DFT results

| crystal | space group | case | theory | remark | result |
|---|---|---|---|---|---|
| tetragonal GeSi5N8 | No. 82 | substitutional Al on the Si site (AlSi) (site 2 of 2), 1 of 10 replaced | RPBE | - | net spin moment of the cell 0.997 μB; largest spin moment on one atom 0.064 μB |
| titanium tribromide (TiBr3) | - | substitutional Pb on the Ti site (PbTi) in a sheet, 1 of 8 replaced | DFT-r2SCAN | - | net spin moment of the cell 6 μB; largest spin moment on one atom 0.808 μB |
| trigonal Mg3H4O5 | No. 164 | neutral H vacancy defect (VH) (site 2 of 2), 48 atoms/cell | PBEsol+D3 | doubtful: the moment doesn't fit the electron count, so bands are partly filled on this k-mesh | net spin moment of the cell 0.757 μB; largest spin moment on one atom 0.499 μB |
| carbon (C) | - | As at a substitutional site (AsC) in a sheet, 1 of 32 replaced | DFT-PBEsol | - | net spin moment of the cell 0.999 μB; largest spin moment on one atom 0.132 μB |
| trigonal In6PAs3Sb2 | No. 156 | substitutional Cd on the In site (CdIn) (site 1 of 6), 1 of 18 replaced | DFT-r2SCAN | doubtful: the moment doesn't fit the electron count, so bands are partly filled on this k-mesh | net spin moment of the cell 0.691 μB; largest spin moment on one atom 0.059 μB |
| monoclinic Al8P3As5 | No. 6 | neutral As vacancy defect (VAs) (site 2 of 5), 32 atoms/cell | PBEsol+D3(BJ) | doubtful | net spin moment of the cell 0.478 μB; largest spin moment on one atom 0.032 μB |
| monoclinic hafnium titanate (HfTiO4) | No. 4 | neutral Ti vacancy defect (VTi), 24 atoms/cell | DFT-PBEsol | doubtful | net spin moment of the cell 4 μB |
| monoclinic Ga3Al2Sb5 | No. 8 | neutral Sb vacancy defect (VSb) (site 4 of 5), 30 atoms/cell | vdW-DF-cx | doubtful | net spin moment of the cell 0.292 μB; largest spin moment on one atom 0.070 μB |